DFT-r2SCAN predicts that CsZnAs [C2/m] (remark: doubtful) has a mean electron mass of 0.28 m_e.
r2SCAN+D3(BJ) predicts that a sheet of Bi2Sb2S3Te3 [Pm] (1 layer) has a mean electron mass of 0.17 m_e.
AM05 predicts that BaCrO4 [I4_1/amd] has a mean electron mass of 1.48 m_e.
rMS-RPBEl gives Mo2SeTe3 [C2/m] a mean electron mass of 0.57 m_e.
MS0 predicts that K4TlInCl6 [C2/m] (remark: doubtful) has a mean electron mass of 0.58 m_e.
DFT-PBEsol gives BaSr2Mg3O6 [C2] a mean electron mass of 0.39 m_e.
MS-B86bl predicts that Sb2OSSe [C2/m] has a mean electron mass of 0.27 m_e.
r2SCAN+D3(BJ) predicts that a 2D sheet of WMoSSe3 [Pm] (thickness of 2 layers) has a mean electron mass of 0.45 m_e.
DFT-PBEsol gives K4NaLiB2P4 [Cm] a mean electron mass of 0.92 m_e.
DFT-r2SCAN predicts that Al6AsP5 [R3] has a mean electron mass of 0.32 m_e.
rev-vdW-DF2 gives ZnSnSCl2 [Cmcm] a mean electron mass of 0.84 m_e.
vdW-DF3-opt1 predicts that BeZn3SeTe3 [Cm] has a mean electron mass of 0.13 m_e.